First-principles data

crystal; space group; system; method; remark; log10 D_Y (cm²/s) at 100 °C, ∥ c, net transport, not tracer; log10 D_Y (cm²/s) at 300 °C, ∥ c, net transport, not tracer; log10 D_Y (cm²/s) at 400 °C, ∥ c, net transport, not tracer
Al3Y; P63/mmc; 0.2 at.% excess Al; PBEsol + transition-state theory with r2SCAN vibrations; "the same calculation in r2SCAN missed its lab check on diffusion in compounds; a lower path may exist"; -48.6; -32.2; -27.7